Simulation summary

model 2 of the a-SiO2/a-InGaZnO4 interface with a nearby O vacancy and added H, at a depth of 3.2 Å in amorphous InGaZnO4 from interface 1 by HISS (remark: one site in one model; one charge is only metastable; the passivant doesn't stay bonded at the defect; includes a wider rearrangement of the stack; an unsure charge correction; the same calculation in HSE06 missed its lab check) => ε(+3/+2) − E_VBM, a-InGaZnO4 4.61 eV
V_Ga decorated with H near the a-Al2O3/a-InGaZnO4 interface, at a depth of 2.2 Å in amorphous InGaZnO4 from interface 1 by TASK (remark: one site in one model; the glass itself may hold the carrier; the passivant doesn't stay bonded at the defect; includes a wider rearrangement of the stack; its depth differs with its charge; the same calculation in HSE06 missed its lab check) => ε(+2/0) − E_VBM, a-InGaZnO4 0.57 eV